DFT results

## cotunnite HfO2 (Pnma), Mo_Hf, substituted fraction x = 1/8
r2SCAN+D3(BJ) results
net spin magnetisation per cell: 2 μ_B
maximum local spin moment: 1.217 μ_B

## zincblende ZnS, Sc_Zn, substituted fraction x = 1/27
BEEF-vdW results
remark: doubtful: the moment doesn't fit the electron count, so bands are partly filled on this k-mesh
net spin magnetisation per cell: 0.747 μ_B
maximum local spin moment: 0.495 μ_B